crystal; case; method; remark; EF − E_CBM [eV]
ZnO (P63mc) with In on 2.08% of the Zn sites (8.8×10²⁰ cm⁻³); periodic array of neutral dopants, at the undoped r2SCAN lattice, no spin-orbit coupling; r2SCAN meta-GGA; not checked against measurements; 1.040
Zr-doped β-Ga2O3 (C2/m, 4.17% of Ga sites substituted, 1.6×10²¹ cm⁻³); ordered neutral dopants, site CN = 6 (O neighbors), undoped-host lattice (r2SCAN), site sym. m, w/o SOC; LAK on r²SCAN geometries; not checked against measurements; 1.293